Q: What does PBEsol + non-self-consistent spin-orbit coupling on rescaled r2SCAN geometries give for a substrate-free layer, 1.36 nm thick, parallel to the (110) plane of WSi2 (I4/mmm) (6 atomic layers)?
A: The density of states at the Fermi level is 0.518 states/(eV atom).

Task: estimate the DFT-PBEsol result for random substitution of nitrogen by chlorine in ZrN (Fm-3m) (12.0 per 100 lattice sites, or 24% of the N sites).
Answer: density of states at the Fermi level 0.39 states/(eV atom)

Task: estimate the RPBE on rescaled r2SCAN geometries result for an unsupported nanowire of diameter 0.59 nm with its axis along [111], made of PtAl (P2_13) (16 atoms per repeat, as Al8Pt8) (remark: partly reconstructed from the ideal cut).
Answer: density of states at the Fermi level 0.679 states/(eV atom)

Task: estimate the r2SCAN on PBEsol geometries result for randomly placed P atoms on Si sites in CoSi (P213) (3.1 per 100 lattice sites, or 6% of the Si sites).
Answer: density of states at the Fermi level 0.16 states/(eV atom)

Task: estimate the r2SCAN on rescaled PBEsol geometries result for a free-standing 0.39 nm thick (100) film of Pt (Fm-3m) (2 atomic layers).
Answer: density of states at the Fermi level 2.14 states/(eV atom)

Task: estimate the LDA on PBEsol geometries result for C atoms randomly occupying interstitial sites in Mo (Im-3m) (6.0 per 100 lattice sites).
Answer: density of states at the Fermi level 0.68 states/(eV atom)

Task: estimate the RPBE on rescaled r2SCAN geometries result for a substrate-free layer, 3.04 nm thick, parallel to the (110) plane of NiAl (Pm-3m) (15 atomic layers, with 8.6 H atoms/nm² adsorbed in an ordered layer on the top face).
Answer: Fermi-level DOS normalized per conductor atom 0.427 states/(eV atom)

Task: estimate the RPBE on rescaled r2SCAN geometries result for a free-standing 3.05 nm thick (110) film of Ag (Fm-3m) (21 atomic layers).
Answer: density of states at the Fermi level 0.293 states/(eV atom)

Q: What does r2SCAN on PBEsol geometries give for anti-site disordering in ZrSi (Cmcm) (long-range order parameter 0.75, where 1 is ordered and 0 random) (remark: the lattice partly rebuilt itself on relaxing; a cell changed shape, which a film might not allow)?
A: The density of states at the Fermi level is 0.47 states/(eV atom) and the energy per atom relative to the perfect crystal is 0.368 eV/atom.

Q: What does r2SCAN on PBEsol geometries give for H atoms randomly occupying interstitial sites in RuAl (Pm-3m) (11.8 per 100 lattice sites)?
A: The density of states at the Fermi level is 0.64 states/(eV atom).

Task: estimate the LDA on PBEsol geometries result for Co lattice sites left vacant at random in CoAl (Pm-3m) (6.1 per 100 lattice sites, or 12% of the Co sites).
Answer: density of states at the Fermi level 0.36 states/(eV atom)

Task: estimate the LDA on PBEsol geometries result for random substitution of silicon by boron in NiSi2 (Fm-3m) (5.8 per 100 lattice sites, or 9% of the Si sites).
Answer: density of states at the Fermi level 0.28 states/(eV atom)

Q: What does r2SCAN on PBEsol geometries give for Pt lattice sites left vacant at random in PtSi (Pnma) (6.0 per 100 lattice sites, or 12% of the Pt sites) (remark: the perfect host distorts too)?
A: The density of states at the Fermi level is 0.23 states/(eV atom).

Task: estimate the PBEsol on rescaled r2SCAN geometries result for a substrate-free layer, 0.92 nm thick, parallel to the (111) plane of Al (Fm-3m) (4 atomic layers).
Answer: density of states at the Fermi level 0.493 states/(eV atom)

Task: estimate the LDA on PBEsol geometries result for N atoms randomly occupying interstitial sites in W (Im-3m) (6.0 per 100 lattice sites).
Answer: density of states at the Fermi level 0.53 states/(eV atom)

Task: estimate the PBEsol on rescaled r2SCAN geometries result for an unsupported nanowire of diameter 1.06 nm with its axis along [100], made of MoSi2 (I4/mmm) (21 atoms per repeat, as Mo7Si14) (remark: functionals differ widely on its moments; its moments gain little, and may vanish with more k-points).
Answer: density of states at the Fermi level 0.486 states/(eV atom)

Task: estimate the DFT-PBEsol result for Cu50Si50 as a non-crystalline solid (melt-quenched) (remark: a learned potential made the glass).
Answer: density of states at the Fermi level 0.28 states/(eV atom)

Q: What does r2SCAN on PBEsol geometries give for Al lattice sites left vacant at random in ScAl (Pm-3m) (6.1 per 100 lattice sites, or 12% of the Al sites)?
A: The density of states at the Fermi level is 0.53 states/(eV atom).

Task: estimate the r2SCAN on PBEsol geometries result for randomly placed Ti vacancies in TiC (Fm-3m) (5.8 per 100 lattice sites, or 12% of the Ti sites) (remark: many defects may have changed form on relaxing; some light atoms bonded to each other).
Answer: density of states at the Fermi level 0.27 states/(eV atom)

Task: estimate the PBEsol on rescaled r2SCAN geometries result for a free-standing 1.87 nm thick (101) film of CuAl2 (I4/mcm) (30 atomic layers, both faces Al-terminated and cut 0.34 Å above the next Cu layer).
Answer: density of states at the Fermi level 0.351 states/(eV atom)

Task: estimate the DFT (r2SCAN) result for a substrate-free layer, 1.49 nm thick, parallel to the (001) plane of TiSi2 (Fddd) (with a the shortest axis and c the longest, 7 atomic layers).
Answer: density of states at the Fermi level 0.376 states/(eV atom)

Task: estimate the RPBE on rescaled r2SCAN geometries result for a substrate-free layer, 0.61 nm thick, parallel to the (111) plane of CoSi2 (Fm-3m) (6 atomic layers, both faces Si-terminated and cut 0.77 Å above the next Co layer, with 8.2 O atoms/nm² adsorbed in an ordered layer on the top face).
Answer: Fermi-level DOS normalized per conductor atom 0.634 states/(eV atom)

Task: estimate the LDA on PBEsol geometries result for O atoms randomly occupying interstitial sites in Co (P6_3/mmc) (6.2 per 100 lattice sites, begun with parallel moments).
Answer: density of states at the Fermi level 0.98 states/(eV atom)

Task: estimate the RPBE on rescaled r2SCAN geometries result for a substrate-free layer, 1.16 nm thick, parallel to the (100) plane of Ir (Fm-3m) (6 atomic layers, with 6.7 F atoms/nm² adsorbed in an ordered layer on the top face).
Answer: Fermi-level DOS normalized per conductor atom 0.983 states/(eV atom)

Task: estimate the r2SCAN on PBEsol geometries result for random substitution of aluminum by titanium in TiAl (P4/mmm) (11.8 per 100 lattice sites, or 24% of the Al sites).
Answer: density of states at the Fermi level 0.93 states/(eV atom)

Task: estimate the LDA on PBEsol geometries result for anti-site disordering in Ni2Al3 (P-3m1) (long-range order parameter 0.90, where 1 is ordered and 0 random).
Answer: density of states at the Fermi level 0.31 states/(eV atom) and energy per atom relative to the perfect crystal 0.076 eV/atom

Task: estimate the PBEsol on rescaled r2SCAN geometries result for a substrate-free layer, 1.89 nm thick, parallel to the (111) plane of Al3Sc (Pm-3m) (8 atomic layers).
Answer: density of states at the Fermi level 0.394 states/(eV atom)

Task: estimate the DFT (r2SCAN) result for a substrate-free layer, 0.91 nm thick, parallel to the (010) plane of TiSi (Pnma) (5 atomic layers).
Answer: density of states at the Fermi level 0.286 states/(eV atom)

Q: What does RPBE on rescaled r2SCAN geometries give for a free-standing 1.47 nm thick (110) film of RhAl (Pm-3m) (7 atomic layers)?
A: The density of states at the Fermi level is 0.296 states/(eV atom).

Task: estimate the r2SCAN on PBEsol geometries result for randomly placed Al atoms on Mo sites in Mo2N (I41/amd) (6.2 per 100 lattice sites, or 9% of the Mo sites) (remark: the perfect host distorts too; even the perfect host changes shape in PBEsol, so it may not keep this structure).
Answer: density of states at the Fermi level 0.50 states/(eV atom)

Q: What does DFT (r2SCAN) give for a free-standing 0.98 nm diameter [110] nanowire of IrAl (Pm-3m) (24 atoms per repeat, as Al12Ir12)?
A: The density of states at the Fermi level is 0.581 states/(eV atom).

Q: What does RPBE on rescaled r2SCAN geometries give for a free-standing 0.61 nm diameter [10-10] nanowire of Ru (P63/mmc) (10 atoms per repeat) (remark: functionals differ widely on its moments)?
A: The density of states at the Fermi level is 1.85 states/(eV atom).